First-principles data

PBEsol run on Mg3CdTe4 in P-43m, -0.5% uniaxial strain along [111] finished: volume = 33.5 Å³ per atom
HSE03 run on rock-salt ZnO, strained +5.4% in shear between [110] and [001] finished: theoretical smallest direct gap = 3.395 eV [measured: unstrained ZnO (wurtzite, P63mc): band gap = 3.2 eV]
MACE-MPA-0 (machine-learned potential) run on AlYP2 in P3m1, No. 156 finished: lowest optical phonon at the zone centre (negative if imaginary) = 20.51 cm⁻¹
HSE06 run on Ga3AlPt4Ge4 in P-43m, No. 215 finished: volume = 17.6 Å³ per atom